Calculated properties

crystal & symmetry & system & method & remark & result \\
\hline
hydroxylated rutile SnO$_{2}$(110) with 4.7 terminal OH and 4.7 bridging OH per nm² & - & reaction O-In(NMe2)2* + H2O → O-In(NMe2)(OH)* + HNMe2 (co-reactant's ligand exchange; following O-H* + In(NMe2)3 → O-In(NMe2)2* + HNMe2; the grafted In is bonded to one O and one OH of the surface), 1.29 nm² cell & r2SCAN+rVV10 & sensitive to the slab's thickness; the starting fragment isn't quite the equation's & transition-state Bader charge of the reacting In atom 1.85 e; transition-state Bader charge of the reacting N atom -1.19 e; transition-state Bader charge of the reacting O atom -1.23 e; transition-state Bader charge of the reacting H atom 0.56 e \\
beta-Ga$_{2}$O$_{3}$(010) bearing 5.8 terminal OH/nm² and 5.8 bridging OH/nm² & - & etch step *Ga + *OH + HBr(g) → *Ga-Br + H2O(g) (HBr turning OH into H2O), 1.37 nm² cell & r2SCAN+rVV10 & - & d(Ga–Br) of the new bond in the product 2.48 Å \\
aqueous reaction of H$_{3}$PO$_{4}$ with TiF$_{3}$-NHTi(OH)$_{3}$ (a model cluster for the oxidised surface of titanium nitride) that breaks the Ti–N bond & - & 3 further explicit waters, etchant at 1 mol/L, a path on which the metal first binds the new group & LC-ωPBE-D3(BJ)/SMD//B3LYP-D4 & this method missed its lab check; the change with temperature is unreliable; rough, as its top isn't a saddle; the metal has fewer neighbors than in many solids, so may react far more easily than its film; the metal may hold too few waters; ωB97M-V's barriers on metals are below measured ones; forms with a further bridge, which can be much lower, were left out & log₁₀(k$_{TST}$/s⁻¹) per bond (80 °C, [etchant] = 1 M) 6.4; log₁₀(k$_{TST}$/s⁻¹) per bond (160 °C, [etchant] = 1 M) 7.9 \\
transition state in the aqueous oxidation of the Ge-H bond of Ge(GeH3)3-H (a cluster model of germanium) by ClO⁻ & - & 3 further explicit waters, etchant at 1 mol/L, one-step oxidation; at this point: Ge-O forms, H-O forms, Ge-H breaks and O-Cl breaks & ωB97M-V/SMD//B3LYP-D4 & - & Ge-H Wiberg bond order (bond to the leaving group) 0.67; intrinsic atomic orbital (IAO) charge on the Ge center 0.04 e; leaving-hydrogen IAO charge 0.05 e; WBI(Ge–O, forming) 0.11 \\
α-quartz SiO$_{2}$(10-10) at 7.6 vicinal silanol groups/nm² & - & etch step (*O)Si(OH)3 + H2O(g) → *OH + Si(OH)4(g) (H2O breaking the last Si-O back bond, with a neighbouring group of the surface as the proton's relay; once the site has reacted with 2 H2O), 1.31 nm² cell & rev-vdW-DF2//r2SCAN+rVV10 & not checked against measurements & E$_{ads}$ of the reactant (negative if bound) -0.77 eV; reaction energy from separated reactants to separated products 0.75 eV; overall reaction energy at the best site identified (reactants and products both separated) 0.71 eV; energy of reaction from infinitely separated reactants to surface-bound products prior to desorption -0.30 eV; desorption energy E$_{des}$ of the volatile product 1.04 eV \\
Cu$_{2}$Al$_{3}$ & P-3m1, #164 & free-standing (11-20) nanofilm (thickness 0.82 nm), 4 atomic layers, 300 K, current along [1-100] & DFT (r2SCAN) & not checked against measurements & ballistic conductance normalised to width 5.93 G₀/nm; conductance per unit cross-section in the ballistic limit 0.560 ×10¹⁵ S/m²; Sharvin conductance per unit area relative to the bulk value 1.00; conductivity relative to bulk at the same constant relaxation time 0.816 \\
amorphous Ga-Zn oxide (Ga:Zn = 5:1) & - & 15 O atoms (those within 4 Å of the defect) at an O vacancy with one H 2.2 Å away (charge -1; as H on metal; the missing O was bonded to 2 Ga and 1 Zn; the metals nearest to the vacant site are Ga at 1.6 Å, Ga at 1.7 Å, Zn at 2.4 Å, Ga at 3.0 Å and Ga at 3.1 Å) & DFT (r2SCAN) & not checked against measurements; a learned potential made the glass; metals trap two of the electrons; without the cell's charged background, about 0.2 eV higher per unit of positive charge & average defect-induced change in the initial-state O 1s binding energy of the same atoms -0.04 eV \\
Mo$_{5}$Si$_{3}$ & I4/mcm, #140 & W5Si3-type structure, in shear on (010) along [001], other stresses relaxed & DFT (PBEsol) & the same calculation in r2SCAN missed its lab check & ideal shear strength (first maximum of the true stress) 16.8 GPa \\
Nb$_{2}$N & P-31m, #162 & Sn$_{Nb}$ center & RPBE on r2SCAN geometries & not checked against measurements & defect formation energy of dissolved Sn, chemical potentials fixed by bulk Sn and bulk Nb 3.08 eV \\
second transition state in the aqueous cleavage of the Si-C bond of Si(OH)3-CH3 (a cluster model of a low-k organosilicate) by acid hydrolysis with H3O⁺ & - & no further explicit waters, etchant at 1 mol/L, direct path with no adduct; at this point: Si-O forms and Si-C breaks & ωB97M-V/SMD//B3LYP-D4 & - & Si-C Wiberg bond order (bond to the leaving group) 0.17; intrinsic atomic orbital (IAO) charge on the Si center 1.99 e; leaving-carbon IAO charge -0.67 e; WBI(Si–O, forming) 0.05 \\
rutile GeO$_{2}$ & P4$_{2}$/mnm, #136 & nearest-neighbor As$_{Ge}$–Si$_{Ge}$ pair, charge 0, spin 1/2, about C2v symmetry, nucleus: Ge with 6 O at 1.86 to 1.91 Å, 3.48 Å from the atom with the most spin, mean of 2 alike & PBEsol on HSE06 geometries & this charge is never the stable one; the isotropic part lacks core polarization & isotropic ⁷³Ge hyperfine constant -26.1 MHz; ⁷³Ge axial hyperfine parameter b (defined by A∥ = a + 2b) -0.22 MHz \\
a-InGaZnO (In:Ga:Zn = 2:1:3) & - & O atom (bonded to 1 In and 3 Zn; 2.38 Å from the defect) at an O vacancy (charge +2; the missing O was bonded to 1 Ga and 2 Zn; nearest metals Zn at 2.0 Å, Ga at 2.4 Å, Zn at 2.7 Å, Zn at 2.8 Å and Ga at 3.3 Å) & LAK on r2SCAN geometries & such values missed their lab check; a learned potential made the glass; includes a lasting rearrangement of the glass & NQCC C_Q for ¹⁷O 1.87 MHz \\
Ge & - & nearest-neighbor N$_{Ge}$–O$_{i}$ pair, net spin 0 μB at charge +1 and 1 μB at charge 0 & DD-r2SCAN & such barriers missed their lab check, and real ones can be far lower & hole capture barrier E$_{b}$ (classical, CCD, initial charge state q = 0) 0.08 eV; Marcus barrier height for hole trapping at the defect with charge 0 0.02 eV \\
tetragonal ZrO$_{2}$ & - & Ag$_{Zr}$ center & DFT (r2SCAN) & - & Q$_{Bader}$(Ag), q = +1 1.30 e \\
AlHF adsorbate on D0₂₃-type ZrAl$_{3}$(110), Al termination & - & - & rev-vdW-DF2 & - & adsorbate net charge from Bader charge analysis -0.60 e; adsorption-induced work function change at a coverage of one adsorbate per 1.47 nm² 0.23 eV; highest-frequency harmonic mode of the adsorbate 1837 1/cm \\
V_O close to the interface in SiO$_{2}$/Si(001) model 3 & - & 0.9 Å into the Si from interface 1, total charge 0, reaction: Si-Si + H2O → Si-OH + H-Si & DFT (r2SCAN) & one path at one site in one model; the bonds that change differ from those named; not checked against measurements & activation energy of the reverse reaction 1.46 eV \\